Calculated properties

Calculations on Ca4GaP in P4/mmm with HSE12 yield an elastic constant C33 of 83.16 GPa, an elastic constant C44 of 16.12 GPa and a Poisson's ratio (Hill average) of 0.232.

Calculations on InBN2 in I-42d, tetragonal with PBEsol yield an elastic constant C33 of 251.0 GPa, an elastic constant C44 of 174.4 GPa, a Poisson's ratio (Hill average) of 0.271, a longitudinal speed of sound in a polycrystal of 7.699 km/s, a transverse speed of sound in a polycrystal of 4.313 km/s and an elastic Debye temperature of 674.3 K.

Calculations on Mg4Pt2PdAg in R-3m with PBEsol yield an elastic constant C33 of 202.4 GPa, an elastic constant C44 of 26.38 GPa, a Poisson's ratio (Hill average) of 0.380, a longitudinal speed of sound in a polycrystal of 3.999 km/s, a transverse speed of sound in a polycrystal of 1.758 km/s and an elastic Debye temperature of 235.0 K.

With PBEsol, we obtain for CuAu-ordered copper indium sulfide an elastic constant C33 of 97.09 GPa, an elastic constant C44 of 35.64 GPa and a Poisson's ratio (Hill average) of 0.345.

Calculations on In2Ga2STe3 in R3m, rhombohedral with r2SCAN yield an elastic constant C33 of 54.81 GPa, an elastic constant C44 of 15.14 GPa, a Poisson's ratio (Hill average) of 0.309, a longitudinal speed of sound in a polycrystal of 3.192 km/s, a transverse speed of sound in a polycrystal of 1.678 km/s and an elastic Debye temperature of 188.2 K.

With HSE06, we obtain for intermetallic NbRhPtPd in I-4m2, tetragonal an elastic constant C33 of 381.5 GPa, an elastic constant C44 of 146.8 GPa and a Poisson's ratio (Hill average) of 0.314.

Calculations on V8Al4CN3 in P-3m1, trigonal with PBEsol yield an elastic constant C33 of 352.8 GPa, an elastic constant C44 of 155.6 GPa and a Poisson's ratio (Hill average) of 0.207.

With PBEsol, we obtain for BaFe2Si2 in I4/mmm an elastic constant C33 of 78.28 GPa, an elastic constant C44 of 52.67 GPa, a Poisson's ratio (Hill average) of 0.200, a longitudinal speed of sound in a polycrystal of 5.084 km/s, a transverse speed of sound in a polycrystal of 3.113 km/s and an elastic Debye temperature of 388.4 K.

With PBEsol, we obtain for Sc2Pd2Sn in R-3m an elastic constant C33 of 198.0 GPa, an elastic constant C44 of 34.64 GPa, a Poisson's ratio (Hill average) of 0.344, a longitudinal speed of sound in a polycrystal of 4.587 km/s, a transverse speed of sound in a polycrystal of 2.235 km/s and an elastic Debye temperature of 286.3 K.

With PBEsol, we obtain for intermetallic Y3Cu2In3 in P-62m, hexagonal an elastic constant C33 of 87.21 GPa, an elastic constant C44 of 56.80 GPa, a Poisson's ratio (Hill average) of 0.292, a longitudinal speed of sound in a polycrystal of 4.193 km/s, a transverse speed of sound in a polycrystal of 2.272 km/s and an elastic Debye temperature of 268.8 K.

Calculations on ZrTiAs2 in P-3m1 with r2SCAN yield an elastic constant C33 of 217.0 GPa, an elastic constant C44 of 114.6 GPa, a Poisson's ratio (Hill average) of 0.251, a longitudinal speed of sound in a polycrystal of 5.954 km/s, a transverse speed of sound in a polycrystal of 3.433 km/s and an elastic Debye temperature of 426.1 K.

Calculations on ordered HgS0.25Te0.75 in P-4m2, tetragonal with PBEsol yield an elastic constant C33 of 54.50 GPa, an elastic constant C44 of 18.76 GPa and a Poisson's ratio (Hill average) of 0.363.

With PBEsol, we obtain for the yttrium ruthenium antimonide YRuSb2 in P4/nmm, tetragonal an elastic constant C33 of 128.5 GPa, an elastic constant C44 of 48.11 GPa, a Poisson's ratio (Hill average) of 0.266, a longitudinal speed of sound in a polycrystal of 4.392 km/s, a transverse speed of sound in a polycrystal of 2.480 km/s and an elastic Debye temperature of 292.1 K.

Calculations on intermetallic MgLaZnIn2 in I-4m2, tetragonal with PBEsol yield an elastic constant C33 of 95.97 GPa, an elastic constant C44 of 38.32 GPa, a Poisson's ratio (Hill average) of 0.271, a longitudinal speed of sound in a polycrystal of 4.004 km/s, a transverse speed of sound in a polycrystal of 2.245 km/s and an elastic Debye temperature of 257.9 K.

With PBEsol, we obtain for intermetallic MgZr6Sn in P-6m2, hexagonal an elastic constant C33 of 183.1 GPa, an elastic constant C44 of 40.85 GPa, a Poisson's ratio (Hill average) of 0.303, a longitudinal speed of sound in a polycrystal of 4.885 km/s, a transverse speed of sound in a polycrystal of 2.599 km/s and an elastic Debye temperature of 310.5 K.

With PBEsol, we obtain for intermetallic MoRh4 in I4/m, tetragonal an elastic constant C33 of 440.3 GPa, an elastic constant C44 of 203.0 GPa, a Poisson's ratio (Hill average) of 0.275, a longitudinal speed of sound in a polycrystal of 6.440 km/s, a transverse speed of sound in a polycrystal of 3.587 km/s and an elastic Debye temperature of 495.7 K.